According to PBEsol, the (0 0 1) surface of tetragonal AgO (9.2-Å-thick slab) has an average distance from each atom to its closest neighbor of 2.089 Å, a slab thickness between the outermost nuclei of 6.592 Å and a shortest interatomic distance d<sub>min</sub> of 2.078 Å.
At the PBEsol level, the (11-20) surface of NiAs-type CrTe (8.1-Å-thick slab) shows an average distance from each atom to its closest neighbor of 2.693 Å, a slab thickness between the outermost nuclei of 6.371 Å and a shortest interatomic distance d<sub>min</sub> of 2.666 Å.
At the PBEsol level, the (1 0 0) surface of SrCuNiAs<sub>2</sub> (space group I-4m2, No. 119) (8.3-Å-thick slab) shows an average distance from each atom to its closest neighbor of 2.486 Å, a slab thickness between the outermost nuclei of 6.743 Å and a shortest interatomic distance d<sub>min</sub> of 2.276 Å.
At the PBEsol level, the (1 0 0) surface of TaSiAs (space group P4/nmm, No. 129) (3.5-Å-thick slab) shows an average distance from each atom to its closest neighbor of 2.467 Å, a slab thickness between the outermost nuclei of 3.161 Å and a shortest interatomic distance d<sub>min</sub> of 2.341 Å.
According to PBE, a sheet of Ge2CrMoTe6 has an average distance from each atom to its closest neighbor of 2.622 Å, a distance between the outermost atomic planes of 3.480 Å, a lattice parameter a of 6.961 Å, an average distance d<sub>avg</sub> from Cr to the 6 nearest atoms of 2.784 Å and an average distance d<sub>avg</sub> from Mo to the 6 nearest atoms of 2.833 Å.
At the PBE level, the (001) surface of galena (PbS) (space group Fm-3m) (18.0 Å film) shows an average distance from each atom to its closest neighbor of 2.777 Å, a slab thickness between the outermost nuclei of 14.98 Å and a shortest interatomic distance d<sub>min</sub> of 2.750 Å.
At the LDA level, the (0 1 0) surface of MnNiP (space group Pnma, No. 62) (5.2-Å-thick slab) shows an average distance from each atom to its closest neighbor of 2.215 Å, a slab thickness between the outermost nuclei of 3.687 Å and a shortest interatomic distance d<sub>min</sub> of 2.180 Å.
At the PBEsol level, the (1 0 0) surface of ordered Hf<sub>0.5</sub>Zr<sub>0.5</sub>O<sub>2</sub> (space group Pmmn, No. 59) (5.4-Å-thick slab) shows an average distance from each atom to its closest neighbor of 2.064 Å, a slab thickness between the outermost nuclei of 3.803 Å and a shortest interatomic distance d<sub>min</sub> of 2.015 Å.
At the r2SCAN level, the (0 0 1) surface of cotunnite HfO<sub>2</sub> (space group Pnma, No. 62) (6.5-Å-thick slab) shows an average distance from each atom to its closest neighbor of 2.048 Å, a slab thickness between the outermost nuclei of 5.829 Å and a shortest interatomic distance d<sub>min</sub> of 1.999 Å.
According to PBEsol, the (0 1 0) surface of double perovskite LiLa<sub>2</sub>TaO<sub>6</sub> (5.8-Å-thick slab) has an average distance from each atom to its closest neighbor of 1.999 Å, a slab thickness between the outermost nuclei of 5.077 Å and a shortest interatomic distance d<sub>min</sub> of 1.866 Å.
According to PBE, the (11-20) surface of Li3InGa (space group R3m) (9.2 Å film) has an average distance from each atom to its closest neighbor of 2.733 Å, a slab thickness between the outermost nuclei of 7.543 Å and a shortest interatomic distance d<sub>min</sub> of 2.688 Å.
According to r2SCAN, the (0 1 0) surface of ordered Ga<sub>0.5</sub>Al<sub>0.5</sub>As (space group Cm, No. 8) (6.0-Å-thick slab) has an average distance from each atom to its closest neighbor of 2.429 Å, a slab thickness between the outermost nuclei of 4.425 Å and a shortest interatomic distance d<sub>min</sub> of 2.400 Å.
At the PBEsol level, a sheet of Hf2ZrSe2S4 shows an average distance from each atom to its closest neighbor of 2.553 Å, a distance between the outermost atomic planes of 3.279 Å, a lattice parameter a of 3.644 Å, a lattice constant b of 18.90 Å, an average distance d<sub>avg</sub> from Se to the 3 nearest atoms of 2.668 Å and an average distance d<sub>avg</sub> from S to the 3 nearest atoms of 2.532 Å.
At the PBEsol level, the (0001) surface of Au2Cu (space group P-3m1) (19.9 Å film) shows an average distance from each atom to its closest neighbor of 2.663 Å, a slab thickness between the outermost nuclei of 17.55 Å and a shortest interatomic distance d<sub>min</sub> of 2.661 Å.
At the PBE level, the (11-20) surface of PtCuAl<sub>3</sub> (space group P3m1, No. 156) (4.2-Å-thick slab) shows an average distance from each atom to its closest neighbor of 2.523 Å, a slab thickness between the outermost nuclei of 2.221 Å and a shortest interatomic distance d<sub>min</sub> of 2.506 Å.
At the PBEsol level, the (110) surface of NiCuSe2S2 (space group P2/m) (5.8 Å film) shows an average distance from each atom to its closest neighbor of 2.261 Å, a slab thickness between the outermost nuclei of 4.183 Å and a shortest interatomic distance d<sub>min</sub> of 2.119 Å.